DFT results

La3Cr2N6 in I4/mmm, (101) surface, 11.2 Å film by r2SCAN meta-GGA (remark: doubtful) -> magnetic moment 0.3 μB per atom
thallium manganese chloride Tl2MnCl6 in Fm-3m by DFT (PBEsol) -> magnetic moment 0.3 μB per atom
yttrium vanadium germanide YVGe in P4/nmm, (001) surface, 7.6 Å film by r2SCAN meta-GGA (remark: doubtful) -> magnetic moment 0.0 μB per atom
NaNpCO5 in Pmn21 by TASK -> magnetic moment 0.2 μB per atom
ScFeCo2C in P4/mmm by r2SCAN meta-GGA -> magnetic moment 0.4 μB per atom
CuC4N2H4Cl2 in C2/m, 2D form, 2 layers by r2SCAN+D3(BJ) -> magnetic moment 0.1 μB per atom
barium rhenium fluoride BaReF6 in R-3m, (11-20) surface, 7.5 Å film by r2SCAN meta-GGA -> magnetic moment 0.4 μB per atom
copper molybdenum bromide Cu2MoBr6 in R-3, 2D form, 2 layers by DFT-LDA -> magnetic moment 0.2 μB per atom
La2ScTiO6 in P21/c, (010) surface, 8.5 Å film by r2SCAN+D3(BJ)-ATM -> magnetic moment 0.1 μB per atom
Mn-Co-Fe compound MnCo2Fe3 in P-3m1 by r2SCAN-L -> magnetic moment 2.1 μB per atom
Fe-Co compound FeCo5 in P4/mmm, (110) surface, 5.2 Å film by HSE06 hybrid DFT (remark: doubtful: the cells may be in different spin or electronic states, so their differences needn't come from the stated change) -> magnetic moment 2.1 μB per atom
Co2PtNi2 in R-3m, (10-11) surface, 6.7 Å film by DFT (PBEsol) -> magnetic moment 1.1 μB per atom
potassium praseodymium sulfide KPrS2 in R-3m by HSE06 hybrid DFT -> magnetic moment 0.5 μB per atom
Co-Pt-Ni-Cu compound Co2PtNiCu4 in P3m1, (11-20) surface, 5.1 Å film by HSE06 hybrid DFT -> magnetic moment 0.6 μB per atom
sodium copper fluoride NaCuF3 in Pnma, (100) surface, 5.6 Å film by r2SCAN+D3(BJ) -> magnetic moment 0.2 μB per atom
Co-Cu-Al compound Co2Cu2Al in I4/mmm by HSE06 hybrid DFT (remark: doubtful: the run may have ended in a false, metastable or unconverged electronic or spin state) -> magnetic moment 0.6 μB per atom
cesium strontium manganese bromide Cs2SrMnBr6 in P-3m1, (10-10) surface, 20.0 Å film by r2SCAN meta-GGA -> magnetic moment 0.5 μB per atom
Rh-Co compound RhCo8 in I4/mmm, (100) surface, 11.2 Å film by DFT (PBEsol) -> magnetic moment 1.6 μB per atom
Mn2Ge in I4/mmm by HSE06 hybrid DFT (remark: doubtful: the cells may be in different spin or electronic states, so their differences needn't come from the stated change) -> magnetic moment 2.2 μB per atom
monoclinic EuI2 by r2SCAN meta-GGA -> magnetic moment 2.3 μB per atom
CoPt3Cu4 in C2 by r2SCAN meta-GGA -> magnetic moment 0.3 μB per atom
Ti-Al-Ir-Co compound Ti3AlIr4Co16 in P-43m by r2SCAN meta-GGA (remark: doubtful) -> magnetic moment 1.2 μB per atom
Pt-Ni compound Pt4Ni5, (100)-cut slab, about 8 Å thick ({110} on the underlying cubic axes), with Cu for the outermost Ni by HSEsol (remark: doubtful: the cells may be in different spin or electronic states, so their differences needn't come from the stated change) -> magnetic moment 0.4 μB per atom
Mn-Au-Sn compound MnAu2Sn6 in Immm by optB86b-vdW -> magnetic moment 0.3 μB per atom